First-principles data

When cubic ReV (Pm-3m, #221) is calculated with r²SCAN, the formation energy is -0.44 eV/atom.
We ran r²SCAN on orthorhombic In2LaPd (Cmcm, #63) and found that its G is 24.8 GPa, its Young's modulus (Y) is 67.2 GPa, its Poisson coefficient is 0.35, its crystallographic density Dx is 8.27 g/cm^3, its bulk modulus is 75.8 GPa and its A^U is 2.0.
We ran r2SCAN shifted to the HSE06 gap on tetragonal AmCu2F8Na (I422, #97) and found that its direct absorption onset at α = 1 μm⁻¹ is 3.27 eV, its calculated blueshift of the absorption onset from the bandgap is 0.02 eV, its direct absorption onset at α = 10 μm⁻¹ is 3.29 eV, its optical absorption coefficient for vertical transitions at a wavelength of 589 nm is 0.00 per μm and its ideal solar cell efficiency for a 0.5 μm thick absorber with direct absorption only is 2.4 %.
We ran r²SCAN on monoclinic HgLiO5Pu (C2/c, #15) and found that its formation energy is -1.86 eV/atom.
We ran r²SCAN on tetragonal Ir5Rh3 (P4/mmm, #123) and found that its incompressibility is 341 GPa.
We ran r2SCAN shifted to the HSE06 gap on trigonal O7Pb2Rb2Si2 (P-3m1, #164) and found that its static index of refraction (electronic only) is 1.85, its electronic part of the relative permittivity (εel) is 3.41, its real refractive index (589 nm) is 1.89, its optical anisotropy Δn in the long-wavelength limit is 0.057, its birefringence Δn at 589 nm is 0.073 and its Abbe no. is 25.
When orthorhombic ordered Sr0.5Ca0.5PtGa2 (Amm2, #38) is calculated with r²SCAN, the perceptual lightness L* is 79, the CIELAB a* is 1, the colour coordinate b* is 9 and the colour coordinate C* (CIELAB) is 9.
We ran r²SCAN on BaY4Si5O17 (P21/m) and found that its occupation n_5p per Ba atom is 5.9, its occupied Ba 5p band center relative to the valence band maximum is -10.33 eV, its occupation n_4d per Y atom is 1.1, its occupied Y 4d band center relative to the valence band maximum is -2.72 eV, its occupation n_3p per Si atom is 0.9 and its occupied Si 3p band center relative to the valence band maximum is -3.89 eV.
We ran r2SCAN+rVV10 on monoclinic C14H20Br3IN2 (C2/c, #15) and found that its absolute value of the nuclear quadrupole coupling constant of iodine is 2667 MHz and its highest nuclear quadrupole resonance frequency of iodine is 800 MHz.
We ran r²SCAN on monoclinic AtC2LaO6 (C2/c, #15) and found that its calculated smallest direct band-gap energy Eg,dir is 3.04 eV, its calculated Eg (with SOC) is 2.55 eV and its calculated minimum direct band gap with spin-orbit coupling is 2.58 eV.
We ran r²SCAN on FeB-type HfB (Pnma) and found that its dNN(B–B) is 1.90 Å and its nearest-neighbour Hf–B distance is 2.50 Å.
We ran r2SCAN+rVV10 on tetragonal CrFr4Te4 (I-42m, #121) and found that its highest spin moment in any atom-centred sphere is 2.54 Bohr magnetons.
When cubic Br8CaNa6 (Fm-3m, #225) is calculated with r2SCAN+rVV10, the formation energy is -1.90 eV/atom.
When monoclinic O2Rb2S2U (C2/m, #12) is calculated with r2SCAN+rVV10, the effective mass of electrons is 9.20 m_e.
We ran r²SCAN on tetragonal Ba2Pd4Sn3Y (P-4m2, #115) and found that its Im ε_inter at ħω = 0.5 eV is 56, its Im ε_inter at ħω = 0.75 eV is 35, its Im ε_inter at ħω = 1 eV is 25, its Im ε_inter at ħω = 1.25 eV is 24, its Im ε_inter at ħω = 1.5 eV is 22 and its Im ε_inter at ħω = 2 eV is 9.5.
When orthorhombic NiY3Zn2 (Pnma, #62) is calculated with r²SCAN, the free-carrier plasma frequency is 2.20 eV, the rms Fermi velocity ⟨v_F²⟩^(1/2) is 2.57 ×10⁵ m/s, the interconnect figure of merit ρλ is 28.2 ×10⁻¹⁶ Ω m², the plasma frequency along the direction where it is lowest is 1.80 eV, the max. plasma freq. is 2.57 eV and the ρλ along the most favorable axis is 20.9 ×10⁻¹⁶ Ω m².
When monoclinic AgGa2La8 (C2/m, #12) is calculated with r²SCAN, the occupation n_5d per La atom is 2.3, the EF-referenced center of mass of the occupied La 5d partial DOS is -1.18 eV, the occupation n_4f per La atom is 0.1, the EF-referenced center of mass of the occupied La 4f partial DOS is -0.82 eV, the occupation n_4d per Ag atom is 9.7 and the EF-referenced center of mass of the occupied Ag 4d partial DOS is -5.37 eV.
When CeCuCd (P-62m) is calculated with r²SCAN, the Ce 5d contribution to N(EF) in states per eV per Ce atom is 1.15, the Ce 4f contribution to N(EF) in states per eV per Ce atom is 0.84, the Cu 3d contribution to N(EF) in states per eV per Cu atom is 0.068 and the Cd 4d contribution to N(EF) in states per eV per Cd atom is 0.012.
We ran r2SCAN+U on tetragonal Fe3O6Rb5 (I-42d, #122) and found that its electron eff. mass (ab plane) is 0.66 m_e and its me*[001] is 1.5 m_e.
When triclinic CoFeO8P2 (P1, #1) is calculated with r2SCAN+U shifted to the HSE06 gap, the calculated blueshift of the absorption onset from the bandgap is 0.08 eV, the direct absorption onset at α = 10 μm⁻¹ is 1.88 eV, the optical absorption coefficient for vertical transitions at a wavelength of 589 nm is 15 per μm and the ideal solar cell efficiency for a 0.5 μm thick absorber with direct absorption only is 25.5 %.
When Ni7ZnSb2As2 (I4/mmm) is calculated with r²SCAN, the formation energy is -0.16 eV/atom.
When orthorhombic Ba2N3Np (Cmme, #67) is calculated with r²SCAN, the mean atomic volume is 20.8 Å3/atom.
When Na3AgPu2S6 (C2/m) is calculated with r2SCAN shifted to the HSE06 gap, the real part of the refractive index for E ∥ b at 589 nm is 2.14, the index of refraction at 589 nm for light polarized 35° from the c-axis is 2.39 and the real part of the refractive index at 589 nm with the electric field 16° off the a axis is 2.81.
We ran r²SCAN on tetragonal CuNbPd2 (I4/mmm, #139) and found that its magnetization is 0.032 T and its Fermi-level spin polarization is 23 %.